An O atom (bonded to 3 Ga and 1 Zn; to 3 Ga without the defect; 3.94 Å from the defect) at an O vacancy (charge +2; the missing O was bonded to 2 Ga and 1 Zn; nearest metals Ga at 2.1 Å, Ga at 2.5 Å, Zn at 2.6 Å, Ga at 2.9 Å and Ga at 3.3 Å) in amorphous gallium zinc oxide with an atomic Ga:Zn ratio of 5:1 was studied in DFT-r2SCAN (remark: such values missed their lab check; a learned potential made the glass; includes a lasting rearrangement of the glass), where its C_Q(¹⁷O) equals 4.36 MHz and its electric field gradient asymmetry parameter equals 0.79.